{"formula": "low-density amorphous structure of InGaZnO4 at 4.75 grams per cubic centimetre", "case": "Ga atom (with a share of the trapped electrons; neighbours O at 1.85, 1.97, 2.06 and 2.27 Å; nearest metal Zn at 2.74 Å; 1.43 Å from the defect) at an O vacancy (charge 0; the missing O was bonded to 2 In and 1 Ga; nearest metals Ga at 1.4 Å, In at 2.0 Å, In at 2.0 Å, Ga at 3.1 Å and Zn at 3.1 Å)", "xc": "LAK ΔSCF on r²SCAN geometries", "remark": "not checked against measurements; a learned potential made the glass", "core-level Ga 2p binding-energy shift (relative to its element's mean in the defect-free film) [eV]": -0.71}
{"formula": "amorphous In-Ga oxide (In:Ga = 1:2)", "case": "Ga atom (neighbours O at 1.80, 1.92 and 1.93 Å; H at 1.53 Å; nearest metal Ga at 2.89 Å; 1.53 Å from the defect) at an O vacancy holding two H (charge +2; as one H on metal and a hydroxyl; the missing O was bonded to 2 In and 1 Ga; nearest metals Ga at 1.9 Å, In at 2.3 Å, In at 2.4 Å, In at 3.4 Å and Ga at 3.5 Å)", "xc": "HSE06 ΔSCF on r²SCAN geometries", "remark": "not checked against measurements; a learned potential made the glass; includes a lasting rearrangement of the glass; without the cell's charged background, about 0.2 eV higher per unit of positive charge", "core-level Ga 2p binding-energy shift (relative to its element's mean in the defect-free film) [eV]": -0.06}
{"formula": "amorphous gallium zinc oxide with an atomic Ga:Zn ratio of 2:1", "case": "Ga atom (neighbours O at 1.95, 1.95, 1.96 and 1.99 Å; H at 1.69 Å; nearest metal Ga at 2.67 Å; 1.69 Å from the defect) at an O vacancy with one H 2.0 Å away (charge -1; as H on metal; the missing O was bonded to 2 Ga and 2 Zn; the metals nearest to the vacant site are Ga at 1.5 Å, Zn at 1.6 Å, Ga at 2.0 Å, Zn at 2.7 Å and Zn at 2.8 Å)", "xc": "LAK ΔSCF on r²SCAN geometries", "remark": "not checked against measurements; a learned potential made the glass; metals trap two of the electrons; without the cell's charged background, about 0.2 eV higher per unit of positive charge", "core-level Ga 2p binding-energy shift (relative to its element's mean in the defect-free film) [eV]": -0.44}
{"formula": "amorphous mixed oxide of indium, gallium and zinc in the atomic proportions 1:4:1", "case": "nearest metal to an H on metal at an O vacancy holding one H (charge +1)", "xc": "HSE06 ΔSCF on r²SCAN geometries", "remark": "not checked against measurements; a learned potential made the glass; without the cell's charged background, about 0.2 eV higher per unit of positive charge", "core-level Ga 2p binding-energy shift (relative to its element's mean in the defect-free film, mean over 21 sites where that is Ga) [eV]": 0.14, "core-level Ga 2p binding-energy shift (relative to its element's mean in the defect-free film, lowest of 21 sites where that is Ga) [eV]": -0.52, "core-level Ga 2p binding-energy shift (relative to its element's mean in the defect-free film, highest of 21 sites where that is Ga) [eV]": 0.72, "core-level Ga 2p binding-energy shift (relative to its element's mean in the defect-free film, mean over the 14 sites where it's bonded to 3 O and 1 H) [eV]": 0.24, "core-level Ga 2p binding-energy shift (relative to its element's mean in the defect-free film, mean over the 7 sites where it's bonded to 4 O and 1 H) [eV]": -0.06}
{"formula": "amorphous gallium zinc oxide with an atomic Ga:Zn ratio of 1:1", "case": "Ga atom (neighbours O at 1.80, 1.82, 1.85 and 1.98 Å; nearest metal Ga at 2.72 Å; 2.71 Å from the defect) at an O vacancy (charge +2; the missing O was bonded to 2 Ga and 1 Zn; nearest metals Ga at 2.7 Å, Ga at 3.2 Å, Ga at 3.3 Å, Zn at 3.4 Å and Ga at 3.5 Å)", "xc": "HSE06 ΔSCF on r²SCAN geometries", "remark": "not checked against measurements; a learned potential made the glass; includes a lasting rearrangement of the glass; without the cell's charged background, about 0.2 eV higher per unit of positive charge", "core-level Ga 2p binding-energy shift (relative to its element's mean in the defect-free film) [eV]": 0.61}
{"formula": "amorphous gallium zinc oxide with an atomic Ga:Zn ratio of 5:1", "case": "Ga atom (neighbours O at 1.83, 1.86 and 1.88 Å; H at 1.56 Å; nearest metal Ga at 3.19 Å; 1.56 Å from the defect) at an O vacancy holding one H (charge +1; as H on metal; the missing O was bonded to 3 Ga; nearest metals Ga at 1.7 Å, Ga at 2.3 Å, Ga at 2.5 Å, Ga at 2.9 Å and Ga at 3.3 Å)", "xc": "LAK ΔSCF on r²SCAN geometries", "remark": "not checked against measurements; a learned potential made the glass; without the cell's charged background, about 0.2 eV higher per unit of positive charge", "core-level Ga 2p binding-energy shift (relative to its element's mean in the defect-free film) [eV]": -0.69}
{"formula": "amorphous mixed oxide of indium, gallium and zinc in the atomic proportions 1:3:6", "case": "metal with a share of the trapped electrons at interstitial H (charge -1; with two electrons trapped on metals)", "xc": "HSE06 ΔSCF on r²SCAN geometries", "remark": "not checked against measurements; a learned potential made the glass; without the cell's charged background, about 0.2 eV higher per unit of positive charge; some sites may ionize in a larger cell; some sites include a lasting rearrangement of the glass; most sites are probably less stable than at charge +1", "core-level Ga 2p binding-energy shift (relative to its element's mean in the defect-free film, mean over 11 sites where that is Ga) [eV]": -0.57, "core-level Ga 2p binding-energy shift (relative to its element's mean in the defect-free film, lowest of 11 sites where that is Ga) [eV]": -0.98, "core-level Ga 2p binding-energy shift (relative to its element's mean in the defect-free film, highest of 11 sites where that is Ga) [eV]": -0.33}
{"formula": "amorphous Ga-Zn oxide (Ga:Zn = 1:2)", "case": "Ga atom (neighbours O at 1.85, 1.87 and 1.91 Å; H at 1.58 Å; nearest metal Zn at 2.96 Å; 1.58 Å from the defect) at an O vacancy holding two H (charge +2; as one H on metal and a hydroxyl; the missing O was bonded to 1 Ga and 3 Zn; nearest metals Ga at 1.7 Å, Zn at 2.3 Å, Zn at 2.8 Å, Zn at 3.0 Å and Zn at 3.4 Å)", "xc": "HSE06 ΔSCF on r²SCAN geometries", "remark": "not checked against measurements; a learned potential made the glass; without the cell's charged background, about 0.2 eV higher per unit of positive charge", "core-level Ga 2p binding-energy shift (relative to its element's mean in the defect-free film) [eV]": -0.04}
{"formula": "wurtzite GaN", "case": "Ga-site Sc (Sc_Ga), charge 0, atom: Ga with 4 N at 1.94 to 1.97 Å, 5.1 Å from the defect", "xc": "r²SCAN ΔSCF", "remark": "such values missed their lab check, which had only other elements", "core-level Ga 2p binding-energy shift (relative to the perfect crystal) [eV]": 0.06, "initial-state part of the Ga 2p shift (relative to the perfect crystal) [eV]": 0.06, "final-state (screening) part of the Ga 2p shift (relative to the perfect crystal) [eV]": 0.00}
{"formula": "amorphous mixed oxide of indium, gallium and zinc in the atomic proportions 3:1:1", "case": "Ga atom (with a share of the trapped electrons; neighbours O at 1.84, 1.87 and 1.88 Å; nearest metal In at 2.60 Å; 2.95 Å from the defect) at an O vacancy holding one H (charge -1; as H on metal; the missing O was bonded to 3 In and 1 Zn; nearest metals In at 2.0 Å, Zn at 2.2 Å, In at 2.3 Å, In at 2.3 Å and Ga at 3.0 Å)", "xc": "LAK ΔSCF on r²SCAN geometries", "remark": "not checked against measurements; a learned potential made the glass; it may ionize in a larger cell; metals trap two of the electrons, and in HSE06 such forms are almost never as stable as charge +1; includes a lasting rearrangement of the glass; without the cell's charged background, about 0.2 eV higher per unit of positive charge", "core-level Ga 2p binding-energy shift (relative to its element's mean in the defect-free film) [eV]": -0.96}
{"formula": "amorphous In-Ga-Zn oxide (In:Ga:Zn = 3:2:1)", "case": "Ga atom (with a share of the trapped electrons; neighbours O at 1.88, 1.92, 1.93 and 2.19 Å; nearest metal In at 2.85 Å; 1.76 Å from the defect) at an O vacancy holding one H (charge -1; as H on metal; the missing O was bonded to 1 In, 1 Ga and 1 Zn; nearest metals In at 1.7 Å, Ga at 1.8 Å, Ga at 2.7 Å, Ga at 3.1 Å and In at 3.7 Å)", "xc": "r²SCAN ΔSCF", "remark": "not checked against measurements; a learned potential made the glass; metals trap two of the electrons, and in HSE06 such forms are almost never as stable as charge +1; includes a lasting rearrangement of the glass; without the cell's charged background, about 0.2 eV higher per unit of positive charge", "core-level Ga 2p binding-energy shift (relative to its element's mean in the defect-free film) [eV]": -0.49}
{"formula": "cubic GaP", "case": "Ga-site Ru (Ru_Ga), charge +1, atom: Ga with 4 P at 2.35 to 2.41 Å, 3.8 Å from the defect", "xc": "PBEsol ΔSCF on r²SCAN geometries", "remark": "such values missed their lab check, which had only other elements; one k-point can split like atoms by about 0.3 eV", "core-level Ga 2p binding-energy shift (relative to the perfect crystal) [eV]": 0.18}
{"formula": "amorphous HfO2 film on amorphous InGaZn4O7", "case": "Ga atom (bonded to 4 O at 1.82 to 1.93 Å; 2.8 Å from the defect's centre; 0.8 Å into the amorphous InGaZn4O7 from the interface) at an O vacancy (charge +2; 0.6 Å into the amorphous InGaZn4O7 from the interface) in a stack", "xc": "r²SCAN ΔSCF on HSE06 geometries", "remark": "atoms' shifts narrowly missed their lab check; one small model of the interface; includes a wider rearrangement of the stack", "core-level Ga 2p binding-energy shift (relative to the same atom without the defect) [eV]": 0.15}
{"formula": "fully strained Al0.25Ga0.75N on (0001) GaN", "case": "Ga atom (bonded to 3 N at 1.96 to 2.06 Å and 1 Ga at 2.76 Å; 2.3 Å from the defect's centre; 0.9 Å into the GaN from the interface at the Ga face (0001) of GaN) at an N vacancy with added F (charge 0; 2.2 Å into the GaN from the interface at the Ga face (0001) of GaN) in a stack", "xc": "HSE06 ΔSCF", "remark": "atoms' shifts narrowly missed their lab check; one small model of the interface; the alloy is an ordered stand-in", "core-level Ga 2p binding-energy shift (relative to the mean line inside the GaN without the defect) [eV]": -0.26}
{"formula": "Ga2O3 with an amorphous structure", "case": "Ga atom (neighbours O at 1.95, 2.00, 2.09, 2.32 and 2.34 Å; H at 1.55 Å; nearest metal Ga at 3.07 Å; 1.55 Å from the defect) at interstitial H (charge -1; as H on metal; nearest metals Ga at 1.6 Å, Ga at 2.8 Å, Ga at 2.9 Å, Ga at 3.0 Å and Ga at 3.2 Å)", "xc": "HSE06 ΔSCF on r²SCAN geometries", "remark": "not checked against measurements; a learned potential made the glass; usually not the lowest form at this charge; without the cell's charged background, about 0.2 eV higher per unit of positive charge", "core-level Ga 2p binding-energy shift (relative to its element's mean in the defect-free film) [eV]": -0.11}
{"formula": "amorphous indium gallium oxide with an atomic In:Ga ratio of 3:1", "case": "Ga atom (neighbours O at 1.89, 1.91, 1.94 and 2.05 Å; H at 1.65 Å; nearest metal In at 3.15 Å; 1.65 Å from the defect) at an O vacancy holding two H (charge 0; as two H on metals; the missing O was bonded to 3 In and 1 Ga; nearest metals Ga at 2.1 Å, In at 2.2 Å, In at 2.2 Å, In at 2.3 Å and In at 3.6 Å)", "xc": "LAK ΔSCF on r²SCAN geometries", "remark": "not checked against measurements; a learned potential made the glass", "core-level Ga 2p binding-energy shift (relative to its element's mean in the defect-free film) [eV]": 0.05}
{"formula": "Al2O3/Al0.25Ga0.75N(0001) interface", "case": "Ga atom (bonded to 4 N at 1.94 to 1.96 Å; 1.9 Å from the defect's centre; 1.6 Å into the Al0.25Ga0.75N from the interface at the N face (000-1) of Al0.25Ga0.75N) at an N dangling bond (backed by three Ga) (charge 0; spin moment 1 μB; 1.2 Å into the Al0.25Ga0.75N from the interface at the N face (000-1) of Al0.25Ga0.75N) in a stack", "xc": "r²SCAN ΔSCF on HSE06 geometries", "remark": "atoms' shifts narrowly missed their lab check; one small model of the interface; the glass has partly ordered; the mean of any spin-split line", "core-level Ga 2p binding-energy shift (relative to the same atom without the defect) [eV]": -0.11}
{"formula": "amorphous Al2O3 on β-Ga2O3(-201)", "case": "Ga atom (bonded to 5 O at 1.90 to 2.08 Å; 2.1 Å from the defect's centre; 7.0 Å into the β-Ga2O3 from the other interface) at an O vacancy (charge 0; 6.0 Å into the β-Ga2O3 from the interface) in a stack", "xc": "HSE06 ΔSCF", "remark": "atoms' shifts narrowly missed their lab check; one small model of the interface; the glass has partly ordered", "core-level Ga 2p binding-energy shift (relative to the mean line inside the β-Ga2O3 without the defect) [eV]": 0.00}
{"formula": "amorphous mixed oxide of indium, gallium and zinc in the atomic proportions 1:1:4", "case": "Ga atom (with a share of the trapped electrons; neighbours O at 1.91, 1.91 and 1.93 Å; nearest metal Zn at 2.56 Å; 1.54 Å from the defect) at an O vacancy (charge 0; the missing O was bonded to 1 Ga and 2 Zn; nearest metals Ga at 1.5 Å, Zn at 1.7 Å, Zn at 2.2 Å, Zn at 3.1 Å and Zn at 3.2 Å)", "xc": "LAK ΔSCF on r²SCAN geometries", "remark": "not checked against measurements; a learned potential made the glass", "core-level Ga 2p binding-energy shift (relative to its element's mean in the defect-free film) [eV]": -0.26}
{"formula": "Al2O3 on cation-terminated In0.5Ga0.5As(001)", "case": "Ga atom (bonded to 1 F at 1.79 Å, 1 O at 1.89 Å and 2 As at 2.45 to 2.54 Å; bonded to the added F; 0.6 Å into the In0.5Ga0.5As from the interface) at a Ga dangling bond (backed by two As and one O) with added F (charge 0; 0.1 Å into the In0.5Ga0.5As from the interface) in a stack", "xc": "HSE06 ΔSCF", "remark": "atoms' shifts narrowly missed their lab check; one small model of the interface; the alloy is an ordered stand-in", "core-level Ga 2p binding-energy shift (relative to the same atom without the defect) [eV]": 0.30}
{"formula": "amorphous Al2O3 film on amorphous In3GaZn2O8", "case": "Ga atom (bonded to 3 O at 1.78 to 1.81 Å and 1 F at 1.90 Å; bonded to the added F; 0.9 Å into the amorphous In3GaZn2O8 from the interface) at an O vacancy with added F (charge +1; 1.2 Å into the amorphous In3GaZn2O8 from the interface) in a stack", "xc": "PBEsol ΔSCF on HSE06 geometries", "remark": "atoms' shifts narrowly missed their lab check; one small model of the interface", "core-level Ga 2p binding-energy shift (relative to the same atom without the defect) [eV]": 0.79, "initial-state part of the Ga 2p shift (relative to the same atom without the defect) [eV]": 0.66, "final-state (screening) part of the Ga 2p shift (relative to the same atom without the defect) [eV]": 0.13}
{"formula": "amorphous gallium zinc oxide with an atomic Ga:Zn ratio of 1:5", "case": "Ga atom (neighbours O at 1.82, 1.87 and 1.89 Å; H at 1.61 Å; nearest metal Ga at 2.75 Å; 1.61 Å from the defect) at an O vacancy holding one H (charge +1; as H on metal; the missing O was bonded to 1 Ga and 3 Zn; nearest metals Ga at 1.8 Å, Zn at 2.1 Å, Zn at 2.6 Å, Zn at 2.8 Å and Ga at 3.2 Å)", "xc": "HSE06 ΔSCF on r²SCAN geometries", "remark": "not checked against measurements; a learned potential made the glass; without the cell's charged background, about 0.2 eV higher per unit of positive charge", "core-level Ga 2p binding-energy shift (relative to its element's mean in the defect-free film) [eV]": 0.70}
{"formula": "amorphous HfO2 on amorphous In3GaZn2O8", "case": "Ga atom (bonded to 1 H at 1.69 Å and 3 O at 1.79 to 1.85 Å; bonded to the added H; 1.0 Å into the amorphous In3GaZn2O8 from the interface) at an O vacancy with added 2 H (charge +2; 0.4 Å into the amorphous In3GaZn2O8 from the interface) in a stack", "xc": "PBEsol ΔSCF on HSE06 geometries", "remark": "atoms' shifts narrowly missed their lab check; one small model of the interface", "core-level Ga 2p binding-energy shift (relative to the mean line inside the amorphous In3GaZn2O8 without the defect) [eV]": 0.85, "initial-state part of the Ga 2p shift (relative to the mean line inside the amorphous In3GaZn2O8 without the defect) [eV]": 1.13, "final-state (screening) part of the Ga 2p shift (relative to the mean line inside the amorphous In3GaZn2O8 without the defect) [eV]": -0.28}
{"formula": "amorphous In-Ga-Zn oxide (In:Ga:Zn = 1:2:1)", "case": "Ga atom (with a share of the trapped electrons; neighbours O at 1.89, 1.94 and 1.95 Å; nearest metal In at 2.81 Å; 1.81 Å from the defect) at an O vacancy with one H 3.9 Å away (charge -1; as H on metal; the missing O was bonded to 1 In, 2 Ga and 1 Zn; the metals nearest to the vacant site are Ga at 1.8 Å, In at 2.0 Å, In at 2.2 Å, Zn at 2.5 Å and In at 3.2 Å)", "xc": "HSE06 ΔSCF on r²SCAN geometries", "remark": "not checked against measurements; a learned potential made the glass; the structure isn't a minimum in HSE06; metals trap two of the electrons, and in HSE06 such forms are almost never as stable as charge +1; without the cell's charged background, about 0.2 eV higher per unit of positive charge", "core-level Ga 2p binding-energy shift (relative to its element's mean in the defect-free film) [eV]": -0.87}